crystal & symmetry & case & method & nearest-neighbour distance dNN of W (neighbour: As), charge 0 [Å] & W displacement from the ideal lattice site, charge state 0 [Å] \\
\hline
ordered AlSb0.75As0.25 & P-43m & W incorporated on the Al sublattice, an ordered alloy & HSE06 hybrid DFT & 2.50 & 0.30 \\